First-principles data

## orthorhombic Ni10As2Te3Se (Amm2, #38)
r2SCAN+D3(BJ) results
density of states within about 0.4 eV of the Fermi level: 0.693 states/eV per atom
energy of mixing from Ni5AsTe2 and Ni5AsSe2 in the I4/mmm structure: 0.613 meV/atom

## La2RhNi8Al (Cmmm), neutral Ni vacancy (next to 1 Al, 3 La, 7 Ni and 1 Rh), 36-atom cell
HSE06 results
density of states within about 0.4 eV of the Fermi level: 0.546 states/eV per atom

## monoclinic AgNiO2 (C2/m, #12), (100) surface plane, 15.6 Å film
HSE06 results
largest spin moment on one atom: 0.895 μB

## rhombohedral Co3Ni2 (R-3m, #166), (10-11) surface plane, 6.3 Å film
PBEsol results
mean distance to the nearest neighbour: 2.377 Å
distance between the film's outermost nuclei: 5.666 Å
shortest distance between two atoms: 2.361 Å

## tetragonal Mg2Sc3Ag (P4/mmm, #123), Li at the Ag position (Li_Ag), 25% Li
r2SCAN+rVV10 results
density of states within about 0.4 eV of the Fermi level: 0.953 states/eV per atom

## Ta3Nb4C7 (R-3m), Ti substituting for Ta (site 2 of 2), 11.1% Ti
r2SCAN results
lattice constant a: 3.159 Å
lattice constant c: 54.17 Å
mean distance from the doped site to its 6 nearest neighbours: 2.206 Å
change in volume per atom: -0.383 %

## Ti2WTa2C5 (R3m)
r2SCAN results
lattice constant a: 3.106 Å
lattice constant c: 37.99 Å

## trigonal Ti9MnGe7 (P3, #143), close pair
PBEsol results
density of states within about 0.4 eV of the Fermi level: 0.697 states/eV per atom
spin polarisation near the Fermi level: 5.87 %
net spin moment of the cell: 3.125 μB
largest spin moment on one atom: 2.335 μB
interaction energy of the pair (negative for attraction): 0.127 eV